First-principles data

We ran r2SCAN on FeCo6Al5 [Cmmm, #65] and found that its vibrational contribution to the free energy at 50 K is 50 meV atom⁻¹, its vibrational contribution to the free energy at 100 K is 49 meV atom⁻¹, its vibrational contribution to the free energy at 200 K is 40 meV atom⁻¹, its vibrational contribution to the free energy at 298 K is 22 meV atom⁻¹, its vibrational contribution to the free energy at 600 K is -74 meV atom⁻¹ and its vibrational contribution to the free energy at 1000 K is -258 meV atom⁻¹.